DFT results

When an O vacancy next to interstitial H in hexagonal La2O3 (charge state -2, spin-3/2, near-C3v symmetry, at the O site coordinated by 4 La (mean distance 2.39 Å)) is calculated with r²SCAN on HSE06 geometries (remark: the ground state is unsure), the summed spin population Σρ(H) is 0.31 electrons, the summed spin population Σρ(La) is 1.76 electrons and the summed spin population Σρ(O) is 0.94 electrons.
We ran ωB97M-V on the gas-phase reaction Sc(acac)3 → Sc(acac)2(CH3) + CH3C(O)CHCO (acac: acetylacetonate) (remark: a bond opens before this saddle, over an unknown barrier) and found that its imaginary frequency of the transition state (magnitude) is 159 cm⁻¹, its r‡(C–C), breaking bond is 2.635 Å, its stretched Sc-O bond length in the TS geometry (bond breaking) is 2.149 Å and its d_TS(Sc-C), forming bond is 2.283 Å.
When Cl on O's site in amorphous In-Ga-Zn oxide (In:Ga:Zn = 1:3:6) (at an O site originally bonded to Ga at 1.82 Å, Ga at 1.83 Å, Zn at 1.98 Å) is calculated with DFT-HSE06 (remark: a learned potential made the glass; not checked against measurements; one site in one model), the energy of reaction of ½Cl2 with the oxygen vacancy of charge 0 to give a filled site of charge +1 (Fermi level at the bottom of the conduction band, negative if energetically favourable) is -0.54 eV and the energy of reaction of ½Cl2 with the oxygen vacancy of charge +2 to give a filled site of charge +1 (Fermi level at the bottom of the conduction band, negative if energetically favourable) is -1.94 eV.
We ran RPBE//rev-vdW-DF2 on AlH3(N(CH3)3) on Ir(111) (remark: the same calculation in rev-vdW-DF2 missed its lab check) and found that its E_ads (negative if bound) is -3.33 eV and its formation energy relative to Al(s), CH4(g), NH3(g) and H2(g) is 0.04 eV.
We ran DFT-PBEsol on an ordered alloy with gallium at a site fraction x = 1/6 on the aluminum sublattice of aluminum nitride (AlN) (space group P63mc) (wurtzite-type, uncharged Al5GaN6 cell in space group P31m, under pure shear stress along [-12-10] on (10-10), remaining stresses relaxed) and found that its Cauchy shear stress at 1.4% shear strain is 1.66 GPa, its Cauchy shear stress at 3.5% shear strain is 4.12 GPa, its Cauchy shear stress at 7% shear strain is 7.99 GPa, its Cauchy shear stress at 10.5% shear strain is 11.4 GPa, its Cauchy shear stress at 14% shear strain is 14.2 GPa and its Cauchy shear stress at 17.5% shear strain is 16.2 GPa.
When the gas-phase dissociative ionization e⁻ + BMeI2 → BMeI⁺ + I + 2 e⁻ is calculated with B2GP-PLYP-D3(BJ)//ωB97X-D3(BJ) (remark: not checked against measurements), the thermochemical threshold at 0 K is 9.94 eV.
When a free pair of neutral chlorine and tantalum atoms (different orbitals for different spins, lowest state found) is calculated with scalar-relativistic CCSD(T) (remark: less sure, as one determinant describes the pair poorly; unlike r2SCAN's), the number of spin-up minus spin-down electrons with the atoms 1.8 Å apart is 2 and the number of spin-up minus spin-down electrons with the atoms 2 Å apart is 2.
When tetragonal (P42/nmc) Hf0.5Zr0.5O2 with Y on 6.25% of the cation sites, Sc on 6.25% of the cation sites and compensating vacancies on 3.12% of the O sites (stress-free, one quasi-random Hf14Zr14Y2Sc2O62 cell) is calculated with DFT-HSE06 (remark: not checked against measurements; the tetragonal cell is distorted, and is tetragonal only on average), the mean high-frequency relative permittivity is 4.49.
When gaseous GeCl2(OSiH3) (name: dichloro(siloxo)germanium) is calculated with ωB97M-V//ωB97X-D3(BJ) (remark: not checked against measurements), the adiabatic ionisation potential (AIP) is 8.09 eV.
When surface decomposition of CH3Cl* to CH3* + Cl* on the Si termination of Mo3Si(110) is calculated with rev-vdW-DF2 (remark: not checked against measurements), the reaction energy with each species adsorbed separately is -1.22 eV.
When the reaction O-[C3H9Si]* + Zr(NMe2)4 → O-Zr(NMe2)3* + [C3H9Si]NMe2 (Zr(NMe2)4 = tetrakis(dimethylamido)zirconium) at a full inhibitor layer of (dimethylamino)trimethylsilane (bound by SiMe3(NMe2) + H* → SiC3H9* + C2H7N; 3.0 per nm²) on m-ZrO2(-111) hydroxylated with 4.5 bridging OH nm⁻² (1.33 nm² supercell, gas pressure 10 Pa) is calculated with transition-state theory on rev-vdW-DF2//r²SCAN+rVV10 (remark: not checked against measurements; a higher saddle may lie on the way; from a constrained structure, not a true saddle; with estimated vibrations), the log10 of the rate constant from the adsorbed state in s⁻¹ at 250 °C is -29.1.
When an antiparallel bilayer of WSi2N4 in AbBcBbA CbBaBbC stacking (sites labeled bottom to top, uppercase for anions and lowercase for cations) is calculated with r²SCAN+rVV10, the interlayer gap Δz between the interfacial atomic planes is 3.125 Å, the interlayer shear frequency ω_S in the rigid-layer model is 8.2 cm⁻¹ and the out-of-plane rigid-layer mode frequency is 26.2 cm⁻¹.
When gas-phase Os(OH)2 fragmentation yielding Os(OH) and OH is calculated with CCSD(T)//ωB97X-D3(BJ) (remark: not checked against measurements; a ground state's spin is unsure), the dissociation energy at 0 K is 4.29 eV.
We ran LAK on r²SCAN geometries on an O atom (bonded to 1 In, 1 Ga and 1 Zn; 2.19 Å from the defect) at an O vacancy holding one H (charge -1; as H on metal; the missing O was bonded to 1 Ga and 3 Zn; nearest metals Ga at 1.7 Å, Zn at 1.8 Å, Zn at 2.1 Å, Ga at 3.7 Å and In at 3.7 Å) in reduced-density amorphous InGaZnO4 (ρ = 4.75 g cm⁻³) (remark: such values missed their lab check; a learned potential made the glass; it may ionize in a larger cell; metals trap two of the electrons, and in HSE06 such forms are almost never as stable as charge +1) and found that its NQCC C_Q for ¹⁷O is 4.43 MHz.
When a vacancy of Al next to a vacancy of As in zinc-blende AlAs (space group F-43m) (in its lowest form at each charge) is calculated with DFT-HSE06 (remark: not checked against measurements), the ΔV_rel (q = -2, E_F = E_V) is -27.2 Å^3, the V_rel (q = -2, E_F = CBM) is -20.3 Å^3, the formation energy shift per percent of tensile biaxial (001) strain, q = -2, at E_F = E_V is 135 meV/%, the rate of change of the formation energy with uniaxial-stress tensile strain along [110], q = -2, Fermi energy at the valence band edge, lowest value over orientations is 47 meV/% and the max. dE_f/dε over orientations (uniaxial stress ∥ [110], tensile ε > 0, q = -2, E_F = E_VBM) is 85 meV/%.
When gaseous PO2H⁺ (doublet, cation of: hydridodioxophosphorus) is calculated with ωB97X-D3(BJ), the zero-point energy is 0.411 eV.